With GGA-PBEsol, we obtain for a neutral Ca vacancy (site 1 of 3) in SrCa3Au4 [P4/mmm] (32-atom cell, from the pure elements) a formation energy of 2.17 eV.
Calculations on a neutral nickel-site vacancy (site 2 of 2) in PtNi6Sn [#187] (relative to the pure elements, supercell of 24 atoms) with MACE-MPA-0 (machine-learned potential) yield a formation energy of 0.88 eV.
Calculations on a neutral sulfur-site vacancy (site 5 of 10) in Nb4MoS10 [#160] (relative to the pure elements, supercell of 45 atoms) with rVV10 yield a formation energy of 2.47 eV.
With HSE06, we obtain for a neutral gold antisite on the silver site in Au2AgTe4 [#15] (relative to the pure elements, supercell of 28 atoms) (remark: doubtful: it includes the strain energy of another functional's geometry) a formation energy of -0.10 eV.
Calculations on a neutral antimony-site vacancy (next to 2 Al and 2 Ga) in ordered Ga0.5Al0.5Sb [#115] (relative to the pure elements, supercell of 48 atoms) with PBEsol+D3 (remark: doubtful: it includes the strain energy of another functional's geometry) yield a formation energy of 3.34 eV.
With HSE06, we obtain for a neutral S vacancy (next to 1 Hf and 2 Re) in HfRe3S4Te4 [R3m] (24-atom cell, from the pure elements) (remark: doubtful: it includes the strain energy of another functional's geometry) a formation energy of 3.76 eV.
Calculations on a neutral platinum-site vacancy (6-fold site) in ThPtAl [#157] (relative to the pure elements, supercell of 54 atoms) with r2SCAN+SOC (remark: doubtful: it includes the strain energy of another functional's geometry) yield a formation energy of 4.53 eV.
With PBEsol+D3(BJ), we obtain for a neutral oxygen-site vacancy in Cd2OS [#36] (relative to the pure elements, supercell of 32 atoms) (remark: doubtful: it includes the strain energy of another functional's geometry) a formation energy of 3.19 eV.